First-principles data

AlSiCN (Pmn2₁, orthorhombic) by DFT-r2SCAN => K_0 218 GPa
CrMnB2 (Amm2) by DFT-r2SCAN => K_0 258 GPa
silver hexafluorophosphate (Fm3̄m, cubic) by DFT-r2SCAN => K_0 31 GPa
Fe₂₁O₂₃ (P1, triclinic) by r2SCAN+U+rVV10 => K_0 167 GPa